First-principles data

C14H28CoN2O12 (P-1, #2) by r²SCAN+U+rVV10 → gap slope with pressure -64.0 meV/GPa, calculated gap slope with log volume 0.98 eV, calculated least direct gap slope with log volume 0.99 eV, log moment slope with log volume -0.01, hydrostatic bulk modulus 15.3 GPa